Simulation summary

## Si-Ba-Al-O-N glass (cation ratio Si:Ba:Al = 35:33:32, N/(N+O) = 0.24)
r2SCAN+rVV10 results
remark: a learned potential made the glass; this method failed its lab check; its conductivities tend to be low
Allen-Feldman thermal conductivity at 300 K: 0.618 W/(m K)
thermal diffusivity D at T = 300 K: 0.334 mm²/s

## amorphous Ge18Sb17Se65
r2SCAN+rVV10 results
remark: a learned potential made the glass
harmonic phonon specific heat at 100 K: 0.207 J/g·K
harmonic phonon specific heat at 150 K: 0.245 J/g·K
harmonic phonon specific heat at 200 K: 0.263 J/g·K
harmonic phonon specific heat at 250 K: 0.273 J/g·K
harmonic phonon specific heat at 300 K: 0.279 J/g·K
harmonic phonon specific heat at 400 K: 0.285 J/g·K

## LaAlSrOx glass (La:Al:Sr = 53:29:18)
r2SCAN+rVV10 results
remark: a learned potential made the glass
harmonic phonon specific heat at 100 K: 0.195 J/g·K
harmonic phonon specific heat at 150 K: 0.274 J/g·K
harmonic phonon specific heat at 200 K: 0.330 J/g·K
harmonic phonon specific heat at 250 K: 0.370 J/g·K
harmonic phonon specific heat at 300 K: 0.399 J/g·K
harmonic phonon specific heat at 400 K: 0.436 J/g·K

## Zr–Ta–Si glass (60 at.% Zr, 34 at.% Ta and 6 at.% Si)
r2SCAN results
remark: a learned potential made the glass; this method failed its lab check
thermal conductivity κ at 100 K: 2.02 W/(m K)
thermal conductivity κ at 150 K: 2.87 W/(m K)
thermal conductivity κ at 200 K: 3.70 W/(m K)
thermal conductivity κ at 250 K: 4.53 W/(m K)
thermal conductivity κ at 400 K: 7.03 W/(m K)
thermal conductivity κ at 500 K: 8.73 W/(m K)